Simulation summary

Sr₃PbF₈ in I4/mmm | r²SCAN | volume per atom: 16.5 Å^3/atom